CsKSnCl6 (cesium potassium tin chloride) [P42/mmc, tetragonal]
functional: DFT-LDA
remark: doubtful: it includes the strain energy of another functional's geometry
total-energy difference E − E(ordered F-43m): -2.158 meV/atom

InGa3Al2N6 (indium gallium aluminum nitride) [P-4m2, tetragonal], +3% biaxial strain parallel to (001), zero out-of-plane strain
functional: HSE06@PBE
theoretical Eg: 2.17 eV